DFT results

Compound & Space group & Theory & Result \\
\hline
HfO$_{6}$Ti$_{2}$ & C2/m & r²SCAN & modulus of elasticity in shear 78 GPa; Young's modulus 203 GPa \\
Ge2As2O7 & C2/c & HSE06 & net spin moment 0.0 μB/atom \\